Formula, Symmetry, Method, Result
Fr₂Ni₃Se₄, "Fmmm, No. 69", HSE06 hybrid DFT, theoretical VBM–CBM gap 1.96 eV
Cu₆TiNbS₈, "P4̄m2, No. 115", r2SCAN meta-GGA, shear elastic modulus 24.5 GPa; modulus of elasticity in tension 61.3 GPa; Poisson's ratio (μ) 0.25; crystal density 3.94 g/cm³; bulk modulus of elasticity 41.2 GPa; universal anisotropy factor AU 0.71
NaZnSbS₃, "P2₁/m, No. 11", r2SCAN+rVV10, average Bader volume of Na 10.1 Å3; average Bader volume of Zn 13.5 Å3; average Bader volume of Sb 23.3 Å3; average Bader volume of S 32.3 Å3
LaRh₂Sn, "R3̄m, No. 166", r2SCAN meta-GGA, enthalpy of formation -0.75 eV atom⁻¹
CaLaCoNbO₆, "Pc, No. 7", r2SCAN+U, "me* (DOS) 6.9 m_e; CB effective density of states at room temperature 4.6e+20 cm^-3; energy offset of the next same-spin conduction band 0.00 eV; hole effective mass 6.3 m_e; m*_DOS,h 10 m_e; valence-band effective DOS at room temperature 7.9e+20 cm^-3"
Rb3AgTe2, R-3c, r2SCAN+rVV10 shifted to the HSE06 gap, energy at which direct absorption first reaches 1 per micrometre 3.22 eV; theoretical excess of the optical onset over the energy gap 0.44 eV; energy at which direct absorption first reaches 10 per micrometre 3.71 eV; direct contribution to the absorption coefficient at 589 nm 0.00 per μm; η_max of an ideal 0.5 μm thick solar cell (direct transitions only) 2.5 %
YVSeS₃, "P1̄, No. 2", r2SCAN+rVV10 shifted to the HSE06 gap, theoretical excess of the optical onset over the energy gap 0.28 eV; energy at which direct absorption first reaches 10 per micrometre 2.42 eV; direct contribution to the absorption coefficient at 589 nm 0.93 per μm; η_max of an ideal 0.5 μm thick solar cell (direct transitions only) 17.8 %
Mn₂Am₃Sb₃O₁₄, "R3̄m, No. 166", HSE06 hybrid DFT, theoretical Eg (direct) 2.23 eV